Calculated properties

rock-salt AgF (Fm3̄m, no. 225), (001) facet, slab thickness = 4.9 Å by r2SCAN → IP 6.00 eV
CuTa2O6 (P-1), (100) surface, 3.6 Å film by PBEsol (remark: not the ground state) → IP 5.81 eV
HNiOCl (P6₃mc, no. 186), (112̄0) facet, slab thickness = 5.0 Å by PBEsol → IP 5.87 eV
SrCuSb (P6₃/mmc, no. 194), (112̄0) facet, slab thickness = 4.5 Å by HSE06 → IP 4.24 eV
Th₂Al₂C₃ (Pnnm, no. 58), (010) facet, slab thickness = 5.8 Å by PBEsol → IP 3.17 eV
K₃NbSe₂Te₂ (Fmm2, no. 42), (110) facet, slab thickness = 20.2 Å by HSE06 → IP 5.61 eV
Ba3In2O4S2 (I4/mmm), (101) surface, 4.2 Å film by PBEsol → IP 4.92 eV
Y₂ScIn₃Se₆ (C2/m, no. 12), (010) facet, slab thickness = 6.0 Å by PBEsol → IP 3.71 eV
SrTa₂O₆ (P3̄1m, no. 162), (112̄0) facet, slab thickness = 10.6 Å by PBEsol → IP 7.68 eV
Rb₂CdF₄ (I4/mmm, no. 139), (001) facet, slab thickness = 13.8 Å by HSE06 → IP 7.02 eV
ordered Cd₀.₂Hg₀.₈Se₀.₈Te₀.₂ (I4̄m2, no. 119), (100) facet, slab thickness = 4.4 Å by PBEsol → IP 5.15 eV
double perovskite Ba₂CaWO₆ (Fm3̄m, no. 225), (110) facet, slab thickness = 8.9 Å by HSE06 → IP 6.18 eV
MoTe₂ (P6̄m2, no. 187), two-dimensional crystal, 4 ML by HSE06 → IP 5.15 eV; vs experiment: MoTe2 (P63/mmc): ionisation energy = 4.9 eV ((0001) face, photoemission)
Cs₂GeCl₅Br (I4mm, no. 107), (100) facet, slab thickness = 3.7 Å by HSE06 → IP 7.31 eV
CdGaNO (Pca2₁, no. 29), (110) facet, slab thickness = 8.9 Å by HISS → IP 6.23 eV
SrBe₂N₂ (I4/mcm, no. 140), (101) facet, slab thickness = 8.9 Å by optB86b-vdW → IP 3.91 eV